Calculated properties

Within GGA-PBEsol, HfBa2S2Se2 [I4/mmm] is found to have a formation energy of -1.93 eV/atom.
Within LDA, InRhZr [Amm2] is found to have a density of states within about 0.4 eV of the Fermi level of 0.758 states/eV per atom.
The (010) surface of FeAsSe [P21/c] (11.6 Å film) was studied in HSE, where its ionization potential equals 4.84 eV.
Cu substituting for Cd in BeCdGe2P4 [I-4] (1 in 5) was studied in r²SCAN, where its substitution energy equals 0.42 eV.
Within r²SCAN+SOC, AuSb [Fm-3m] is found to have a volume of 23.0 Å³/atom.
a SnGe(10-10) slab [P63/mmc] (H-capped slab of thickness 11.2 Å) was studied in GGA-PBEsol, where its ionization potential equals 4.40 eV.
Within HSE, a (101)-oriented slab of PtRu2Sc3 (t_film ≈ 12 Å, surface ∥ parent {310}_cubic, outermost Ru → Co) is found to have a computed band gap of 0.00 eV.
Within BLYP+D3, Bi2Sb4Te9 [P3m1] is found to have a computed widest gap near the Fermi level of 0.291 eV and a computed gap between filled and empty levels of 0.291 eV.
Within r²SCAN, In substituting for Ga (4-fold site) in Sr2Au4Ga3Ge [C222] (1 in 9) is found to have a substitution energy of 0.08 eV.
Within HSE, a SrBa2S3(001) slab [Immm] (film 13.2 angstroms in thickness) is found to have a computed band gap of 3.01 eV.
Within HISS, a RbSbF3Br(010) slab [P-1] (film 6.8 angstroms in thickness) is found to have a computed band gap of 5.54 eV.
Within r²SCAN, an aluminum dopant on a gallium site (next to 8 Ga, 2 La and 2 Sc) in Ga6ScLa [P4/mmm] (sublattice concentration 1/24) is found to have a density of states within about 0.4 eV of the Fermi level of 0.424 states/eV per atom.
Within PBEsol+DMFT, a cobalt dopant on an iron site (site 1 of 3) in Fe5Ge3 [C2/c] (sublattice concentration 1/20) is found to have a largest lasting moment of a d shell in the paramagnet of 2.000 μB and a largest instantaneous moment of a d shell of 2.397 μB.
The (110) surface of Pd4AgO8 [C2/m] (5.2 Å film) was studied in HSE12s, where its work function equals 6.44 eV.
VFeCoGa [F-43m] was studied in r²SCAN (remark: doubtful), where its density of states within about 0.4 eV of the Fermi level equals 0.684 states/eV per atom, its spin polarisation near the Fermi level equals 34.24 % and its largest spin moment on one atom equals 1.151 μB.
Within PBEsol+DMFT, a Ru2Cr(10-10) slab [P63/mmc] (film 3.6 angstroms in thickness) is found to have a largest lasting moment of a d shell in the paramagnet of 1.282 μB, a largest instantaneous moment of a d shell of 2.428 μB and a mass enhancement of the quasiparticles of 1.877.
a SnZnBa2(010) slab [P21/m] (film 9.6 angstroms in thickness) was studied in GGA-PBEsol, where its electron affinity equals 1.57 eV.
a ZnBeS2(010) slab [Pmn21] (film 14.5 angstroms in thickness) was studied in WC, where its electron affinity equals 3.18 eV.
A nickel dopant on a zinc site in InZnCa [P31m] (sublattice concentration 1/9) was studied in r²SCAN, where its lattice constant c equals 4.592 Å, its mean distance from the doped site to its 6 nearest neighbours equals 2.635 Å and its change in volume per atom equals -1.197 %.
Within GGA-PBEsol, Sn2HfSiO8 [Immm] is found to have a hole mass (harmonic mean over directions) of 1.626 m_e, a shear modulus (Hill average) of 92.80 GPa, a Young's modulus (Hill average) of 242.2 GPa, a Poisson's ratio (Hill average) of 0.305 and a longitudinal speed of sound in a polycrystal of 6.836 km/s.
Within GAM, Co3Ir2 [I4/mmm] is found to have a density of states within about 0.2 eV of the Fermi level of 1.114 states/eV per atom, a spin polarisation near the Fermi level of -43.30 % and a largest spin moment on one atom of 1.874 μB.
Within PBEsol+SOC, a B1 neptunium monosulfide(001) slab (film 8.1 angstroms in thickness) is found to have a density of states within about 0.2 eV of the Fermi level of 2.682 states/eV per atom, a largest spin moment on one atom of 3.385 μB and a largest orbital moment on one atom, in size of 3.329 μB.
Within GGA-PBEsol, an AlDy(110) slab [Pm-3m] (film 5.0 angstroms in thickness) (remark: doubtful) is found to have a mean distance to the nearest neighbour of 3.080 Å and a shortest distance between two atoms of 3.080 Å.
Within GFN1-xTB (tight binding), GeSi3C [R3m] is found to have a density of states within about 0.4 eV of the Fermi level of 0.116 states/eV per atom.
IGZO (InGaZnO4) [R3m] was studied in AM05, where its computed widest gap near the Fermi level equals 1.368 eV and its computed gap between filled and empty levels equals 1.368 eV. In the lab, InGaZnO4 (R-3m) shows a band gap of 3.5 eV (single crystal).
The (10-10) face of rubidium iron molybdate (RbFeMo2O8) [P-3] (film 14.8 angstroms in thickness) was studied in GGA-PBEsol (remark: not the ground state), where its surface energy equals 1.51 J/m2.
Within GGA-PBEsol, a (11-20)-oriented slab of TlVF2 (roughly 10 angstroms thick, using the ordered phase's crystallographic axes) is found to have a magnetic moment of 0.75 μB/atom.
Within r²SCAN, a nanosheet of SnZrS2Se2 [Cm] (1-layer) (remark: doubtful) is found to have an ionization potential of 6.41 eV.
Within GGA-PBEsol, a RuMnTa2(110) slab [P4/mmm] (film 6.5 angstroms in thickness) is found to have a surface energy of 2.79 J/m2.
Within GGA-PBEsol, a V2TiHfN4(11-20) slab [R3m] (film 4.5 angstroms in thickness) is found to have a computed band gap of 0.00 eV.
Within r²SCAN, neutral antisite phosphorus on the arsenic sublattice (site 1 of 2) in In8PAs6Sb [Fmm2] (32-atom supercell) is found to have a mean outward shift of the defect site's first shell of neighbours of -0.061 Å and a largest shift of a host atom of 0.066 Å.
Within r²SCAN+rVV10, a Ni2CoFe(11-20) slab [P-3m1] (film 4.9 angstroms in thickness) is found to have a magnetic moment of 1.64 μB/atom.